Calculated properties

LaCl3(10-10), reaction La* + 3 Cl* + 2 Hacac(g) → La vacancy + LaCl(acac)2(g) + 2 HCl(g) at a top La atom (originally bonded to 8 Cl), 1.96 nm² cell by r2SCAN+rVV10 (remark: this method missed its lab check on which materials etch) → overall ΔE per removed atom 4.09 eV
amorphous-phase GaF3, reaction Ga* + 3 F* + 3 CH4(g) → Ga vacancy + Ga(CH3)3(g) + 3 HF(g) at a top Ga atom (originally bonded to 5 F), 1.39 nm² cell by HSE06-D3(BJ)//r2SCAN+rVV10 (remark: r2SCAN+rVV10 missed its lab check on which materials etch; one site of one small amorphous model) → overall ΔE per removed atom 5.47 eV
chlorine-terminated m-HfO2(-111) with a Cl surface density of 9.2 nm⁻², reaction Hf* + 4 Cl* + 3 C2H6(g) → Hf vacancy + HfCl(C2H5)3(g) + 3 HCl(g) at a top Hf atom (originally bonded to 4 O and 3 Cl), 1.31 nm² cell by rev-vdW-DF2//r2SCAN+rVV10 (remark: r2SCAN+rVV10 missed its lab check on which materials etch; includes the strain of a crowded layer; may include a rearrangement of the surface) → overall ΔE per removed atom 7.43 eV
clean h-La2O3(0001), reaction La* + 3 CH3OH(g) → La vacancy holding 3 H + La(OCH3)3(g) at a top La atom (originally bonded to 6 O), 1.20 nm² cell by r2SCAN+rVV10 (remark: this method missed its lab check on which materials etch) → overall ΔE per removed atom 0.82 eV